We ran DFT (r2SCAN) on Cd₃PtO₂(BO₃)₂ (space group C2/m, monoclinic) and found that its mean Bader atomic volume of cadmium is 14.1 Å^3, its mean Bader atomic volume of platinum is 13.2 Å^3, its mean Bader atomic volume of boron is 1.6 Å^3 and its mean Bader atomic volume of oxygen is 13.0 Å^3. We ran r2SCAN+rVV10 on C₁₄H₁₈ClNO₂ (space group P1̄, triclinic) and found that its mean Bader atomic volume of carbon is 8.7 Å^3, its mean Bader atomic volume of hydrogen is 6.7 Å^3, its mean Bader atomic volume of oxygen is 15.2 Å^3, its mean Bader atomic volume of nitrogen is 11.8 Å^3 and its mean Bader atomic volume of chlorine is 31.3 Å^3. We ran DFT (r2SCAN) on Zr₅Si₃P (space group P6₃/mcm, hexagonal) and found that its mean Bader atomic volume of zirconium is 14.9 Å^3, its mean Bader atomic volume of silicon is 23.8 Å^3 and its mean Bader atomic volume of phosphorus is 18.9 Å^3. We ran DFT (r2SCAN) on olivine-type LiScSiO₄ and found that its mean Bader atomic volume of lithium is 3.2 Å^3, its mean Bader atomic volume of scandium is 8.5 Å^3, its mean Bader atomic volume of silicon is 2.8 Å^3 and its mean Bader atomic volume of oxygen is 15.1 Å^3. When Y12Cu6Ga (space group Im-3) is calculated with DFT (r2SCAN), the mean Bader atomic volume of yttrium is 20.8 Å^3, the mean Bader atomic volume of copper is 27.8 Å^3 and the mean Bader atomic volume of gallium is 44.9 Å^3. When MgZrTi (space group Cmcm, orthorhombic) is calculated with DFT (r2SCAN), the mean Bader atomic volume of magnesium is 10.5 Å^3, the mean Bader atomic volume of zirconium is 31.7 Å^3 and the mean Bader atomic volume of titanium is 20.9 Å^3. We ran DFT (r2SCAN) on Co₂RhGa₃ (space group P4/mmm, tetragonal) and found that its mean Bader atomic volume of cobalt is 12.0 Å^3, its mean Bader atomic volume of rhodium is 16.0 Å^3 and its mean Bader atomic volume of gallium is 11.2 Å^3. When BaCaSn₂Cl₈ (space group P1̄, triclinic) is calculated with r2SCAN+rVV10, the mean Bader atomic volume of barium is 28.1 Å^3, the mean Bader atomic volume of calcium is 13.5 Å^3, the mean Bader atomic volume of tin is 25.0 Å^3 and the mean Bader atomic volume of chlorine is 33.9 Å^3. When Mg₂Pd₅Zn₅ (space group C2/m, monoclinic) is calculated with DFT (r2SCAN), the mean Bader atomic volume of magnesium is 5.7 Å^3, the mean Bader atomic volume of palladium is 19.8 Å^3 and the mean Bader atomic volume of zinc is 13.3 Å^3. We ran r2SCAN+rVV10 on TlHgSbS₃ (space group P2₁/m, monoclinic) and found that its mean Bader atomic volume of thallium is 28.3 Å^3, its mean Bader atomic volume of mercury is 27.2 Å^3, its mean Bader atomic volume of antimony is 22.9 Å^3 and its mean Bader atomic volume of sulfur is 25.9 Å^3. We ran DFT (r2SCAN) on SnGe (space group F4̄3m, cubic) and found that its mean Bader atomic volume of tin is 29.3 Å^3 and its mean Bader atomic volume of germanium is 28.2 Å^3. When PdPt₅Zn₂ (space group Pbam, orthorhombic) is calculated with DFT (r2SCAN), the mean Bader atomic volume of palladium is 14.6 Å^3, the mean Bader atomic volume of platinum is 16.7 Å^3 and the mean Bader atomic volume of zinc is 9.9 Å^3. We ran r2SCAN+U on AgNiF₃ (space group R3̄, rhombohedral) and found that its mean Bader atomic volume of silver is 18.8 Å^3, its mean Bader atomic volume of nickel is 8.8 Å^3 and its mean Bader atomic volume of fluorine is 13.1 Å^3. When Cs₆Au₂IBr₃ (space group C2/m, monoclinic) is calculated with r2SCAN+rVV10, the mean Bader atomic volume of cesium is 41.1 Å^3, the mean Bader atomic volume of gold is 52.8 Å^3, the mean Bader atomic volume of iodine is 60.8 Å^3 and the mean Bader atomic volume of bromine is 48.7 Å^3. When Fe₃Ge (space group Fm3̄m, cubic) is calculated with DFT (r2SCAN), the mean Bader atomic volume of iron is 11.1 Å^3 and the mean Bader atomic volume of germanium is 14.2 Å^3. We ran r2SCAN+rVV10 on C₁₂H₂₀N₂O₂S (space group P2₁, monoclinic) and found that its mean Bader atomic volume of carbon is 8.0 Å^3, its mean Bader atomic volume of hydrogen is 6.7 Å^3, its mean Bader atomic volume of oxygen is 15.5 Å^3, its mean Bader atomic volume of nitrogen is 15.2 Å^3 and its mean Bader atomic volume of sulfur is 32.7 Å^3.